According to GGA-PBEsol, ScRu2B3 in No. 63 has a bulk modulus of 263 GPa. At the GGA-PBEsol level, Y7In3N2 in No. 65 shows a volume of 22.4 Å³ per atom. According to AMSET without the carriers' screening of phonons (r2SCAN's bands fitted to HSE06's, with spin-orbit coupling), AgMg2InTe4 in No. 121 has a share of polar phonons in the pure crystal's scattering of electrons at 600 K of 95 %, a ratio of the best axis's peak power factor with electrons at 600 K by AMSET to the worst axis's at that doping of 1.5, a peak power factor with electrons at 600 K by AMSET along the best axis of 5.6 μW/(cm K²), a conductivity with 10¹⁹ electrons per cm³ at 600 K by AMSET of 138 S/cm and a mobility with 10¹⁹ electrons per cm³ at 600 K by AMSET of 86 cm²/(V s). According to rev-vdW-DF2, Al2Se5 in C2/m has a density of 4.29 g/cm³ and an energy above competing phases of 23 meV/atom. According to HSE, Sr2DyMoO6 in No. 14 has a density of 6.36 g/cm³ and an energy above competing phases of 4 meV/atom. At the r²SCAN level, MnAl12 in Im-3 shows an energy of formation of -0.07 eV per atom. At the the Boltzmann equation for a metal (on r2SCAN's electron-phonon coupling, with PBEsol's spin-orbit correction) level, Li2Tl in No. 63 shows a mean free path of electrons at 300 K in r2SCAN, with any correction for spin-orbit coupling of 7.5 nm, a phonon-limited resistivity at 300 K in r2SCAN, with any correction for spin-orbit coupling of 23.45 μΩ cm, a resistivity at 300 K of a square wire 8 nm wide in r2SCAN, with any correction for spin-orbit coupling of 29.8 μΩ cm, a Drude lifetime of the electrons at 300 K in r2SCAN, with any correction for spin-orbit coupling of 8.1 fs, a ratio of the highest to the lowest resistivity by direction of 2.34 and a phonon-limited resistivity at 300 K along the best direction of 17.22 μΩ cm. According to r²SCAN, GaAlAsP in No. 9 has a shear modulus of 50 GPa and a Young's modulus of 125 GPa. According to HSE, Ba2AuTaO6 in No. 11 has a complexity factor of the holes in HSE06 of 3.3, a hole mass in HSE06, in the lightest direction of 0.83 mₑ, a hole mass in HSE06, in the heaviest direction of 7.75 mₑ, a least vertical distance from the holes' band to the next, near its edge, in HSE06 of 0.00 eV, an assured complexity factor of the holes in HSE06 of 1.8 and an assured density-of-states mass of the holes in HSE06 of 2.39 mₑ. At the rev-vdW-DF2 level, PdTeBrCl in P-1 shows a net moment of 0.00 μB per atom. According to AMSET without the carriers' screening of phonons (r2SCAN's bands fitted to HSE06's, with spin-orbit coupling), Si2BP in No. 122 has a mobility of holes at 900 K by AMSET of 115 cm²/(V s), a peak power factor with holes at 900 K by AMSET of 94.1 μW/(cm K²), a Seebeck coefficient with 10¹⁹ holes per cm³ at 900 K by AMSET of 468 μV/K, a peak figure of merit with holes at 900 K for an assumed lattice of 2.42, a mobility of holes at 900 K by AMSET along the second-best axis of 120 cm²/(V s) and a rate at which polar phonons scatter holes in the pure crystal at 900 K of 27.3 per ps. According to HSE, MgZnS2 in P-4m2 has a calculated band gap of 3.81 eV.